DFT results

compound & space group & case & method & remark & surface energy [J/m²] \\
\hline
Pt4ZnSi3 & R3, #146 & (01-12) face & DFT-PBEsol & - & 1.16 \\
YBiO4 & P2/c, #13 & (010) face & DFT-r2SCAN & - & 1.03 \\
LiMoOBrF4 & P1, #1 & (01-2) face & r²SCAN+rVV10 & may be polar & 0.26 \\
spinel MgGa2O4 & Fd-3m, #227 & (310) face & DFT-r2SCAN & - & 1.60 \\
BaMg2Bi2 & P-3m1, #164 & (11-20) face & DFT-r2SCAN & - & 0.53 \\
LiLuMo3O8 & P63mc, #186 & (10-10) face & DFT-r2SCAN & - & 1.75 \\
Si3C2S2 & P-4m2 & (001) surface & r²SCAN+D4 & - & 0.14 \\
Ca3Mg2Cu2As4 & P-3m1, #164 & (0001) face & DFT-r2SCAN & - & 0.70 \\
NiCrO4 & Cmcm, #63 & (011) face & DFT-r2SCAN & - & 0.61 \\
Li2YScSe2S2 & R-3m, #166 & (01-15) face & DFT-r2SCAN & - & 0.58 \\
Zn2GeO4 & I-42d & (001) surface & DFT-r2SCAN & - & 1.25 \\
Sc2PdB3C3Bi & P3, #143 & (01-13) face & DFT-r2SCAN & - & 1.51 \\
Mg2AlSbN4 & I-4, #82 & (123) face & DFT-r2SCAN & may be polar & 2.27 \\
Li5Ag4Sb3 & P31m, #157 & (10-10) face & DFT-r2SCAN & - & 0.54 \\
CoBe2 & P-62m, #189 & (10-10) face, no spin & DFT-r2SCAN & - & 2.70 \\
Zn4SbAsI2 & I-42m, #121 & (105) face & r²SCAN+rVV10 & - & 0.41 \\